| Crystal | Space group | Theory | Formation energy [eV atom⁻¹] |
|---|---|---|---|
| Al3CoW2 | R-3m | r2SCAN | -0.26 |